Simulation summary

According to DFT (r2SCAN), Ga₂Rh₃La₅ (space group I2₁3, #199) has an energy of formation of -0.8 eV per atom. At the DFT (r2SCAN) level, Zn₈Rh₄Y (space group I4/mmm, #139) shows an energy of formation of -0.5 eV per atom.